Computed values

| crystal | case | method | remark | result |
|---|---|---|---|---|
| non-crystalline In–Ga–Zn oxide with [In]:[Ga]:[Zn] = 1:3:6 | Zn atom (bonded to 4 O; 3.44 Å from the defect) at interstitial H (charge -1; as H on metal; nearest metals Zn at 1.7 Å, Zn at 1.9 Å, Zn at 2.0 Å, Zn at 3.1 Å and Zn at 3.4 Å) | LAK on r²SCAN geometries | such values missed their lab check; a learned potential made the glass; usually not the lowest form at this charge; includes a lasting rearrangement of the glass; the sign means little, as η is near 1 | ⁶⁷Zn quadrupolar coupling constant C_Q -20.1 MHz |
| amorphous SiO2 with 4.1 Si-CH3 per nm² | one impact of a neutral 25 eV Kr atom, incident along the normal, on a line that passes 0.98 Å from H 1.2 Å above the top and 1.54 Å from H 1.4 Å above the top, slab at 0 K, depths below the host's highest atom, negative above it | r²SCAN molecular dynamics | one trajectory, not a mean; a learned potential made the glass | distance from the impinging particle to its closest neighbor after 50.8 fs of simulation time 2.07 Å; distance from the impinging particle to its closest neighbor after 64.5 fs of simulation time 2.03 Å; distance from the impinging particle to its closest neighbor after 174.6 fs of simulation time 3.03 Å; distance from the impinging particle to its closest neighbor after 349.4 fs of simulation time 3.09 Å; distance from the impinging particle to its closest neighbor after 489.4 fs of simulation time 2.59 Å; distance from the impinging particle to its closest neighbor after 668.7 fs of simulation time 3.34 Å |